{"compound": "beta-Si3N4", "space_group": "P63/m", "system": "interstitial Ag, charge -2, spin 1/2, about Cs symmetry, nucleus: Si with 4 N at 1.67 to 1.74 Å, 5.55 Å from the atom with the most spin", "method": "DFT-HSE06", "remark": "this charge is never the stable one; the isotropic part lacks core polarization", "smallest-magnitude principal value of the ²⁹Si hyperfine tensor [MHz]": -12.4, "intermediate-magnitude principal value of the ²⁹Si hyperfine tensor [MHz]": -12.5, "²⁹Si principal hyperfine coupling constant of largest magnitude [MHz]": -14.9}
{"compound": "4H-silicon carbide", "system": "Mo_Si defect, 4H polytype, charge 0, spin 1, on the quasi-cubic site of Si, about C3v symmetry, nucleus: Si with 4 C at 1.87 to 1.90 Å, 3.04 Å from the atom with the most spin, mean of 3 alike", "method": "DFT-HSE06", "remark": "the isotropic part lacks core polarization", "smallest-magnitude principal value of the ²⁹Si hyperfine tensor [MHz]": -26.2, "intermediate-magnitude principal value of the ²⁹Si hyperfine tensor [MHz]": -26.7, "²⁹Si principal hyperfine coupling constant of largest magnitude [MHz]": -31.0}